formula  symmetry  system  theory  n at 420 nm (for ħω < direct E<sub>g</sub>)  double refraction at 420 nm (if that is longer than the direct-gap wavelength)
rhombohedral Al<sub>2</sub>B<sub>2</sub>BaO<sub>7</sub>  R32  gap: HSE06, wavelength: 420, thickness: 500  r2SCAN with independent particles and HSE06's gap, at 420 nm  1.562  0.043